Simulation summary

At the r2SCAN meta-GGA level, Sr4RhGe (C2/c) shows a number of 4d electrons per rhodium atom in filled states of 9.1, a normalized first moment of the occupied Rh 4d projected density of states about E_F of -1.66 eV, a number of 4s electrons per germanium atom in filled states of 1.8, a normalized first moment of the occupied Ge 4s projected density of states about E_F of -7.66 eV, a number of 4p electrons per germanium atom in filled states of 4.2 and a normalized first moment of the occupied Ge 4p projected density of states about E_F of -1.31 eV.

According to r2SCAN meta-GGA, CaRh2Ga9 (P6/mmm) has a number of 4d electrons per rhodium atom in filled states of 8.3, a normalized first moment of the occupied Rh 4d projected density of states about E_F of -3.79 eV, a number of 4s electrons per gallium atom in filled states of 1.1, a normalized first moment of the occupied Ga 4s projected density of states about E_F of -6.83 eV, a number of 4p electrons per gallium atom in filled states of 2.1 and a normalized first moment of the occupied Ga 4p projected density of states about E_F of -4.03 eV.

According to r2SCAN meta-GGA, La₃Ga₂Sn₃ (Cmcm, orthorhombic) has a number of 5d electrons per lanthanum atom in filled states of 2.2, a normalized first moment of the occupied La 5d projected density of states about E_F of -2.06 eV, a number of 4f electrons per lanthanum atom in filled states of 0.1, a normalized first moment of the occupied La 4f projected density of states about E_F of -1.36 eV, a number of 4s electrons per gallium atom in filled states of 1.2 and a normalized first moment of the occupied Ga 4s projected density of states about E_F of -5.80 eV.

At the r²SCAN+rVV10 level, Sr₂LaInSe₄ (P2/m, monoclinic) shows a number of 4p electrons per selenium atom in filled states of 5.0 and an occupied Se 4p band center relative to the valence band maximum of -3.12 eV.

According to r2SCAN meta-GGA, NbNiRuRh (Pmmm, orthorhombic) has a number of 4d electrons per niobium atom in filled states of 4.1, a normalized first moment of the occupied Nb 4d projected density of states about E_F of -3.24 eV, a number of 3d electrons per nickel atom in filled states of 8.7, a normalized first moment of the occupied Ni 3d projected density of states about E_F of -2.08 eV, a number of 4d electrons per ruthenium atom in filled states of 7.3 and a normalized first moment of the occupied Ru 4d projected density of states about E_F of -2.71 eV.

At the r2SCAN meta-GGA level, KNpF₈ (P4/nmm, tetragonal) shows a number of 2p electrons per fluorine atom in filled states of 5.3 and an occupied F 2p band center relative to the valence band maximum of -1.60 eV.

At the r2SCAN meta-GGA level, Sr₃Pd₂Au₂Ge₄ (Immm, orthorhombic) shows a number of 4p electrons per germanium atom in filled states of 3.3 and a normalized first moment of the occupied Ge 4p projected density of states about E_F of -2.84 eV.

According to r2SCAN meta-GGA, BiSc(PO₄)₂ (P3̄m1, trigonal) has a number of 3p electrons per phosphorus atom in filled states of 1.0, an occupied P 3p band center relative to the valence band maximum of -4.95 eV, a number of 2p electrons per oxygen atom in filled states of 5.0 and an occupied O 2p band center relative to the valence band maximum of -2.64 eV.

According to r²SCAN+rVV10, C6H4Br2O2S (Cc) has a number of 3p electrons per sulfur atom in filled states of 3.7, an occupied S 3p band center relative to the valence band maximum of -4.05 eV, a number of 4p electrons per bromine atom in filled states of 5.0 and an occupied Br 4p band center relative to the valence band maximum of -3.27 eV.

According to r2SCAN meta-GGA, Ir₂Al₅ (P6₃/mmc, hexagonal) has a number of 5d electrons per iridium atom in filled states of 8.2, a normalized first moment of the occupied Ir 5d projected density of states about E_F of -3.83 eV, a number of 3p electrons per aluminum atom in filled states of 2.1 and a normalized first moment of the occupied Al 3p projected density of states about E_F of -4.62 eV.

At the r2SCAN meta-GGA level, Y2VPd9 (P4/mmm) shows a number of 4d electrons per yttrium atom in filled states of 2.0, a normalized first moment of the occupied Y 4d projected density of states about E_F of -2.92 eV, a number of 3d electrons per vanadium atom in filled states of 3.6, a normalized first moment of the occupied V 3d projected density of states about E_F of -2.07 eV, a number of 4d electrons per palladium atom in filled states of 9.3 and a normalized first moment of the occupied Pd 4d projected density of states about E_F of -2.84 eV.

At the r2SCAN meta-GGA level, LaYRu (P2₁/c, monoclinic) shows a number of 5d electrons per lanthanum atom in filled states of 2.2, a normalized first moment of the occupied La 5d projected density of states about E_F of -1.93 eV, a number of 4f electrons per lanthanum atom in filled states of 0.2, a normalized first moment of the occupied La 4f projected density of states about E_F of -1.71 eV, a number of 4d electrons per yttrium atom in filled states of 1.8 and a normalized first moment of the occupied Y 4d projected density of states about E_F of -1.69 eV.

At the r2SCAN meta-GGA level, Cu₈In₃Sn (P3m1, trigonal) shows a number of 3d electrons per copper atom in filled states of 9.8, a normalized first moment of the occupied Cu 3d projected density of states about E_F of -3.24 eV, a number of 5s electrons per indium atom in filled states of 1.2, a normalized first moment of the occupied In 5s projected density of states about E_F of -6.03 eV, a number of 5p electrons per indium atom in filled states of 2.5 and a normalized first moment of the occupied In 5p projected density of states about E_F of -4.26 eV.

According to r2SCAN meta-GGA, CaU₃P₄ (Cmmm, orthorhombic) has a number of 6d electrons per uranium atom in filled states of 2.6, a number of 5f electrons per uranium atom in filled states of 2.9, a normalized first moment of the occupied U 5f projected density of states about E_F of -0.69 eV, a number of 3p electrons per phosphorus atom in filled states of 3.7 and a normalized first moment of the occupied P 3p projected density of states about E_F of -2.56 eV.

According to r2SCAN meta-GGA, Ti₅IrZn₄ (P4/mmm, tetragonal) has a number of 3d electrons per titanium atom in filled states of 3.1, a normalized first moment of the occupied Ti 3d projected density of states about E_F of -1.83 eV, a number of 5d electrons per iridium atom in filled states of 8.0, a normalized first moment of the occupied Ir 5d projected density of states about E_F of -3.93 eV, a number of 3d electrons per zinc atom in filled states of 9.9 and a normalized first moment of the occupied Zn 3d projected density of states about E_F of -7.50 eV.

At the r²SCAN+rVV10 level, LaAgTe₂ (P2/m, monoclinic) shows a number of 4d electrons per silver atom in filled states of 9.9, an occupied Ag 4d band center relative to the valence band maximum of -4.04 eV, a number of 5d electrons per lanthanum atom in filled states of 1.9, a number of 4f electrons per lanthanum atom in filled states of 0.2, an occupied La 4f band center relative to the valence band maximum of -1.06 eV and a number of 5s electrons per tellurium atom in filled states of 1.7.

According to r2SCAN meta-GGA, Y6RhIn2 (P-62m) has a number of 4d electrons per yttrium atom in filled states of 1.9, a normalized first moment of the occupied Y 4d projected density of states about E_F of -1.39 eV, a number of 4d electrons per rhodium atom in filled states of 8.4, a normalized first moment of the occupied Rh 4d projected density of states about E_F of -2.52 eV, a number of 5s electrons per indium atom in filled states of 1.2 and a normalized first moment of the occupied In 5s projected density of states about E_F of -5.52 eV.

According to r²SCAN+rVV10, As₂Se₃ (R3̄m, rhombohedral) has a number of 4s electrons per arsenic atom in filled states of 1.9, an occupied As 4s band center relative to the valence band maximum of -10.45 eV, a number of 4p electrons per arsenic atom in filled states of 2.7, a number of 4p electrons per selenium atom in filled states of 4.3 and an occupied Se 4p band center relative to the valence band maximum of -3.06 eV.

At the r2SCAN meta-GGA level, Ba2Mg2SnSi (P4mm) shows a number of 5p electrons per barium atom in filled states of 6.0, a normalized first moment of the occupied Ba 5p projected density of states about E_F of -14.22 eV, a number of 5s electrons per tin atom in filled states of 1.7, a normalized first moment of the occupied Sn 5s projected density of states about E_F of -7.21 eV, a number of 5p electrons per tin atom in filled states of 4.5 and a normalized first moment of the occupied Sn 5p projected density of states about E_F of -1.77 eV.

According to r2SCAN meta-GGA, Hf3ZnIn2 (P4/mmm) has a number of 5d electrons per hafnium atom in filled states of 3.3, a normalized first moment of the occupied Hf 5d projected density of states about E_F of -1.82 eV, a number of 3d electrons per zinc atom in filled states of 9.9, a normalized first moment of the occupied Zn 3d projected density of states about E_F of -7.30 eV, a number of 5s electrons per indium atom in filled states of 1.0 and a normalized first moment of the occupied In 5s projected density of states about E_F of -6.40 eV.

According to r²SCAN+rVV10, Ca₂CdAs₂ (Cmc2₁, orthorhombic) has a number of 4d electrons per cadmium atom in filled states of 10, an occupied Cd 4d band center relative to the valence band maximum of -8.75 eV, a number of 4s electrons per arsenic atom in filled states of 1.8, an occupied As 4s band center relative to the valence band maximum of -10.19 eV, a number of 4p electrons per arsenic atom in filled states of 4.8 and an occupied As 4p band center relative to the valence band maximum of -1.84 eV.

According to r2SCAN meta-GGA, TiPd8Al2 (Immm) has a number of 3d electrons per titanium atom in filled states of 2.6, a normalized first moment of the occupied Ti 3d projected density of states about E_F of -2.56 eV, a number of 4d electrons per palladium atom in filled states of 9.3, a normalized first moment of the occupied Pd 4d projected density of states about E_F of -3.10 eV, a number of 3p electrons per aluminum atom in filled states of 2.1 and a normalized first moment of the occupied Al 3p projected density of states about E_F of -3.66 eV.

At the r2SCAN meta-GGA level, Ba₇In₄Ge₉ (Fmm2, orthorhombic) shows a number of 4s electrons per germanium atom in filled states of 1.5, a normalized first moment of the occupied Ge 4s projected density of states about E_F of -8.16 eV, a number of 4p electrons per germanium atom in filled states of 3.3 and a normalized first moment of the occupied Ge 4p projected density of states about E_F of -2.28 eV.

According to r2SCAN meta-GGA, Sc4HfAl3 (P4/mmm) has a number of 3d electrons per scandium atom in filled states of 1.9, a normalized first moment of the occupied Sc 3d projected density of states about E_F of -1.59 eV, a number of 5d electrons per hafnium atom in filled states of 3.1, a normalized first moment of the occupied Hf 5d projected density of states about E_F of -1.13 eV, a number of 3p electrons per aluminum atom in filled states of 2.4 and a normalized first moment of the occupied Al 3p projected density of states about E_F of -2.52 eV.